DFT results

AlCuMg₂Se₄ in I4̄2m, +3% biaxial strain in the (100) plane
functional: SOGGA
remark: without LO-TO splitting
maximum zone-center phonon frequency (no LO-TO splitting): 344 cm-1

ZnPtCoTa in I4̄m2
functional: HSE06
average DOS within approximately ±0.2 eV of the Fermi level: 0.070 states/eV per atom
Voigt–Reuss–Hill shear modulus: 97.55 GPa
VRH Young's modulus: 256.4 GPa
elastic stiffness constant C11: 285.4 GPa
elastic stiffness constant C12: 198.0 GPa
elastic stiffness constant C13: 183.4 GPa

W2GeSi3 in P4/mmm
functional: LDA (VWN)
average DOS within approximately ±0.4 eV of the Fermi level: 0.172 states/eV per atom

Hg₂CdSe₂Te in Imm2
functional: PBEsol
ρ_calc: 7.261 g/cc
mean nearest-neighbour distance: 2.670 Å
a-axis lattice constant: 4.424 Å
cell parameter along the b axis: 13.26 Å
lattice constant c: 6.232 Å
average distance from the Cd site to its 4 nearest neighbors: 2.713 Å

In₂CuAsTe₂ in I4̄m2
functional: vdW-DF2
mean atomic volume: 33.8 A^3/atom

LaAg₅Ba₂Se₅S in Cm, +1% biaxial strain in the (010) plane
functional: PBEsol
lowest ω_opt(Γ) (< 0 if imaginary): 34.66 cm-1

Zr4SiGe3Te2Se2 in Fmm2
functional: SG4
remark: doubtful: it relaxed to a cell whose proportions differ from the given one's by over 8%
ΔEf: -1.03 eV per atom

Ta₄CO in C2/m
functional: HSE06
mean atomic volume: 13.6 A^3/atom

PtCs₂F₄Cl₂ in I4/mmm, +2% uniaxial strain along [001]
functional: r2SCAN
lowest ω_opt(Γ) (< 0 if imaginary): 32.04 cm-1
average ε∞: 2.642
directionally averaged long-wavelength refractive index: 1.625
optical birefringence (extraordinary minus ordinary): 0.141

ordered Mg₀.₅Zn₀.₅Se in P4̄m2, 2 + 2 superlattice
functional: PET-OMAD-S (machine-learned potential)
mean κ_lat (T = 300 K): 9.982 W/m-K
κL perpendicular to c at 300 K: 11.08 W/m-K
κL along the c axis at 300 K: 7.792 W/m-K
κl,avg (300 K, no isotope scattering): 10.37 W/m-K

ordered Mo₀.₆₂₅W₀.₃₇₅ in P4/mmm
functional: HSE12
calculated bandgap energy: 0.00 eV

stannane (SnH₄) in C2/c, at 2 GPa
functional: HSE06+D3
longest H–X distance (X = first-shell neighbor): 1.702 Å
ΔV/V0: -25.30 %

Li₃PTeSe₃ in Cm
functional: HSE06
calculated bandgap energy: 2.51 eV

Ga₇InSe₆S₂ in P3m1, +1% uniaxial strain along [11-20]
functional: HSE06+D3(BJ)
calculated direct gap Eg,dir: 1.668 eV
energy difference ΔE with respect to the unstrained lattice: 0.676 meV per atom
uniaxial stress (tension positive): 0.921 GPa

CsHSe in P2₁/m
functional: rSCAN
me*: 0.37 m_0

AlGa₂InP₄ in C2/m
functional: PBEsol
mean atomic volume: 17.5 A^3/atom